Simulation summary

According to r²SCAN+rVV10, a free-standing (101) film of 6 cation layers cut from tetragonal (P42/nmc) ZrO2 (indexed on a 3.6 × 3.6 × 5.2 Å cell, bare, doped with 2 Dy for Zr and 1 O vacancy per 45 Å² cell, dopants in the second cation layer) (remark: not checked against measurements) has a mean change on doping in the bond vectors of cation layer 1, counted from the face near the dopants of 0.53 Å, a mean change on doping in the bond vectors of cation layer 2, counted from the face near the dopants of 0.31 Å, a mean change on doping in the bond vectors of cation layer 3, counted from the face near the dopants of 0.10 Å, a mean change on doping in the bond vectors of cation layer 4, counted from the face near the dopants of 0.04 Å, a mean change on doping in the bond vectors of cation layer 5, counted from the face near the dopants of 0.02 Å and a mean change on doping in the bond vectors of cation layer 6, counted from the face near the dopants of 0.01 Å.

At the r²SCAN+rVV10 level, a polar o-phase (Pca21) ZrO2 (010) film with 6 layers of metal ions and vacuum on both sides (polar along c, 2×1 lateral cell, bare faces, 1 La for Zr with 1 H at interstitial sites per 54 Å², at the first subsurface cation layer) (remark: not checked against measurements) shows a mean change on doping in the bond vectors of cation layer 1, counted from the face near the dopants of 0.18 Å, a mean change on doping in the bond vectors of cation layer 2, counted from the face near the dopants of 0.18 Å, a mean change on doping in the bond vectors of cation layer 3, counted from the face near the dopants of 0.09 Å, a mean change on doping in the bond vectors of cation layer 4, counted from the face near the dopants of 0.03 Å, a mean change on doping in the bond vectors of cation layer 5, counted from the face near the dopants of 0.01 Å and a mean change on doping in the bond vectors of cation layer 6, counted from the face near the dopants of 0.01 Å.

According to r²SCAN+rVV10, a free-standing rutile (P42/mnm) TiO2(110) slab with 6 cation layers (Al-doped on Ti sites in a 2×1 cell, 2 Al and 1 O vacancy per 38 Å² cell, bare, dopants in the middle layers) (remark: not checked against measurements) has a mean Δ bond vector, doped vs undoped, cation layer 1 from the surface, symmetrized over both faces of 0.02 Å, a mean Δ bond vector, doped vs undoped, cation layer 2 from the surface, symmetrized over both faces of 0.06 Å and a mean Δ bond vector, doped vs undoped, cation layer 3 from the surface, symmetrized over both faces of 0.31 Å.

According to r²SCAN+rVV10, an isolated slab with 6 metal-atom layers built from bulk P21/c Hf0.5Zr0.5O2 in the (001) orientation (Hf and Zr in alternate planes, 2×1 cell, bare, doped with 1 Y for Hf and 1 interstitial H per 53 Å² cell, dopants in the second cation layer at the face with the lower vacuum level before doping) (remark: not checked against measurements; includes a move of the H to the surface) has a layer-resolved mean bond-vector change on doping, cation layer 1 from the higher-E_vac face of the pristine film of 0.01 Å, a layer-resolved mean bond-vector change on doping, cation layer 2 from the higher-E_vac face of the pristine film of 0.01 Å, a layer-resolved mean bond-vector change on doping, cation layer 3 from the higher-E_vac face of the pristine film of 0.02 Å, a layer-resolved mean bond-vector change on doping, cation layer 4 from the higher-E_vac face of the pristine film of 0.06 Å, a layer-resolved mean bond-vector change on doping, cation layer 5 from the higher-E_vac face of the pristine film of 0.13 Å and a layer-resolved mean bond-vector change on doping, cation layer 6 from the higher-E_vac face of the pristine film of 0.18 Å.

At the r²SCAN+rVV10 level, a T-phase (P42/nmc) ZrO2 (101) film with 6 layers of metal ions and vacuum on both sides (a × b × c = 3.6 × 3.6 × 5.2 Å for indexing, 2 H2O on each face, 1 Sr_Zr and 1 V_O in a 45 Å² surface cell, dopants in the central cation layers) (remark: not checked against measurements) shows a mean Δ bond vector, doped vs undoped, cation layer 1 from the surface, symmetrized over both faces of 0.19 Å, a mean Δ bond vector, doped vs undoped, cation layer 2 from the surface, symmetrized over both faces of 0.24 Å and a mean Δ bond vector, doped vs undoped, cation layer 3 from the surface, symmetrized over both faces of 0.32 Å.

At the r²SCAN+rVV10 level, a polar o-phase (Pca21) HfO2 (001) film with 6 layers of metal ions and vacuum on both sides (polar axis along c, 1×2 supercell (52 Å²) with 2 OH⁻ adsorbed on the positive surface and 2 H⁺ on the negative surface, 1 Be substituting for Hf and 1 oxygen vacancy, dopants in the outermost cation layer of the negative polar surface) (remark: not checked against measurements; includes a lasting rearrangement of the host) shows a dopant-induced mean bond-vector change of cation layer 1 (layers counted from the polarization's positive face) of 0.00 Å, a dopant-induced mean bond-vector change of cation layer 2 (layers counted from the polarization's positive face) of 0.01 Å, a dopant-induced mean bond-vector change of cation layer 3 (layers counted from the polarization's positive face) of 0.02 Å, a dopant-induced mean bond-vector change of cation layer 4 (layers counted from the polarization's positive face) of 0.06 Å, a dopant-induced mean bond-vector change of cation layer 5 (layers counted from the polarization's positive face) of 0.31 Å and a dopant-induced mean bond-vector change of cation layer 6 (layers counted from the polarization's positive face) of 0.73 Å.

According to r²SCAN+rVV10, an isolated slab with 6 metal-atom layers built from bulk P21/c ZrO2 in the (111) orientation (Zr-site Al doping at mid-thickness, 2 Al and 1 vacant O site per 49 Å² of film, uncapped) (remark: not checked against measurements) has a mean Δ bond vector, doped vs undoped, cation layer 1 from the surface, symmetrized over both faces of 0.04 Å, a mean Δ bond vector, doped vs undoped, cation layer 2 from the surface, symmetrized over both faces of 0.15 Å and a mean Δ bond vector, doped vs undoped, cation layer 3 from the surface, symmetrized over both faces of 0.30 Å.

According to r²SCAN+rVV10, a T-phase (P42/nmc) ZrO2 (101) film with 6 layers of metal ions and vacuum on both sides (indexed on a 3.6 × 3.6 × 5.2 Å cell, bare, doped with 1 Y for Zr and 1 interstitial H per 45 Å² cell, dopants in the middle layers) (remark: not checked against measurements; the doped film is only metastable) has a mean Δ bond vector, doped vs undoped, cation layer 1 from the surface, symmetrized over both faces of 0.15 Å, a mean Δ bond vector, doped vs undoped, cation layer 2 from the surface, symmetrized over both faces of 0.13 Å and a mean Δ bond vector, doped vs undoped, cation layer 3 from the surface, symmetrized over both faces of 0.20 Å.